Simulation summary

| crystal | case | theory | remark | XPS chemical shift of Hf 4f7/2 from the substrate component [eV] |
|---|---|---|---|---|
| hydroxylated monoclinic HfO2(001), with 7.6 bridging OH per nm² | surface Hf atom (bonded to 6 O, and to F of the adsorbate; 1.0 Å below the adsorbate-free surface's top heavy atom) beside reacted ClF3 (split into ClF2 (on Hf and O) and F (on Hf)), coverage 0.95 per nm² | PBEsol ΔSCF on r²SCAN+rVV10 geometries | its lab check passed, but had no case like this; other products may be lower; less sure for a transition metal in a compound | -0.13 |